* a free-standing (001) film of 6 cation layers cut from θ (C2/m) Al2O3, indexed on a 11.8 × 2.9 × 5.6 Å cell, bare: r2SCAN on r2SCAN+rVV10 geometries (remark: not checked against measurements) energy of the crystal that it was cut from relative to the bulk α (corundum, R-3c) phase 54.6 meV per cation